DFT results

At the LAK on r²SCAN geometries level, a Zn atom (bonded to 3 O; to 4 O without the defect; 2.59 Å from the defect) at an O vacancy holding two H (charge +2; as one H on metal and a hydroxyl; the missing O was bonded to 1 In, 1 Ga and 1 Zn; nearest metals Ga at 1.8 Å, In at 2.1 Å, Zn at 2.6 Å, Ga at 3.1 Å and Zn at 3.8 Å) in a-InGaZnO4 (low density, 4.75 g/cc) (remark: such values missed their lab check; a learned potential made the glass) shows a ⁶⁷Zn NMR quadrupolar coupling parameter C_Q of 55.6 MHz.
At the LAK on r²SCAN geometries level, a Zn atom (bonded to 4 O; 3.93 Å from the defect) at an O vacancy holding one H (charge +1; as H on metal; the missing O was bonded to 3 In and 1 Zn; nearest metals Zn at 2.0 Å, In at 2.1 Å, In at 2.2 Å, In at 2.7 Å and Zn at 2.8 Å) in amorphous In-Zn mixed oxide with a molar In-to-Zn ratio of 1:3 (remark: such values missed their lab check; a learned potential made the glass) shows a ⁶⁷Zn NMR quadrupolar coupling parameter C_Q of -24.8 MHz.
According to DFT (r2SCAN), a Zn atom (neighbours O at 1.94, 1.96 and 2.03 Å; H at 1.72 Å; nearest metal Zn at 2.67 Å; 1.72 Å from the defect) at an O vacancy holding one H (charge -1; as H on metal; the missing O was bonded to 4 Zn; nearest metals Zn at 1.4 Å, Zn at 1.6 Å, Zn at 1.8 Å, Zn at 2.2 Å and Zn at 3.6 Å) in amorphous Ga-Zn mixed oxide with a molar Ga-to-Zn ratio of 1:5 (remark: such values missed their lab check; a learned potential made the glass; metals trap two of the electrons, and in HSE06 such forms are almost never as stable as charge +1; the sign means little, as η is near 1) has a ⁶⁷Zn NMR quadrupolar coupling parameter C_Q of -22.7 MHz and a ηQ of 0.94.
According to LAK on r²SCAN geometries, a Zn atom (bonded to 4 O; 3.99 Å from the defect) at interstitial H (charge -1; as a hydroxyl; nearest metals Zn at 2.4 Å, Zn at 2.6 Å, Zn at 2.7 Å, Zn at 2.7 Å and Zn at 2.9 Å) in amorphous In-Zn oxide (In:Zn = 1:1) (remark: such values missed their lab check; a learned potential made the glass; it may ionize in a larger cell; metals trap two of the electrons, and in HSE06 such forms are almost never as stable as charge +1; includes a lasting rearrangement of the glass) has a ⁶⁷Zn NMR quadrupolar coupling parameter C_Q of 14.8 MHz.
According to HSE06 on r²SCAN geometries, a Zn atom (bonded to 4 O at 1.90 to 2.05 Å) in amorphous In-Ga-Zn oxide (In:Ga:Zn = 2:1:3) (defect-free, quenched sample 2) (remark: such values missed their lab check; a learned potential made the glass) has a ⁶⁷Zn NMR quadrupolar coupling parameter C_Q of -22.5 MHz.
At the HSE06 on r²SCAN geometries level, a Zn atom (bonded to 4 O and 1 H; to 5 O without the defect; 1.68 Å from the defect) at an O vacancy holding two H (charge 0; as two H on metals; the missing O was bonded to 1 Ga and 3 Zn; nearest metals Ga at 1.9 Å, Zn at 2.0 Å, Zn at 2.0 Å, Zn at 2.3 Å and Ga at 3.4 Å) in amorphous 1:3:6 indium-gallium-zinc oxide (remark: such values missed their lab check; a learned potential made the glass) shows a ⁶⁷Zn NMR quadrupolar coupling parameter C_Q of 18.5 MHz.